Hf$_3$Zr$_3$B$_3$N$_2$ (Cm) by r2SCAN => calculated band gap 0.00 eV